Within DFT (PBEsol), In2SiGeO7 (Cm, #8) (remark: without LO-TO splitting) is found to have a top optical phonon of 1060 cm⁻¹.

HfPt2NiSi4 (Pm, #6) was studied in DFT (r2SCAN), where its calculated band gap equals 0.00 eV.